[HSE06] Ga4AlAs3Sb2 in Imm2, -0.75% biaxial strain in the (100) plane: lattice parameter along the a axis = 4.169 angstrom, b = 4.121 angstrom, cell length c = 29.00 angstrom, mass per unit volume = 5.161 g/cm³, nearest-neighbor distance averaged over all atoms = 2.515 angstrom, minimum first-shell coordination distance d_min of Sb = 2.599 angstrom
[TPSS] Ba5Si in P4/mmm: DOS within ~0.2 eV of EF = 1.450 states/eV per atom
[PET-OMat-S (machine-learned potential)] NiRbCsCl5 in Imm2: atomic volume = 32.9 Å3/atom
[MACE-MPA-0 (machine-learned potential)] Bi2LaHg2Ag in P-3m1: formation energy per atom = -0.27 eV/atom